DFT results

Crystal & Symmetry & System & Method & Dilatation ΔV/V [%] \\
\hline
ordered Cd0.5Zn0.5S & P-4m2 & at a pressure of 2 GPa & DFT-PBEsol & -2.666 \\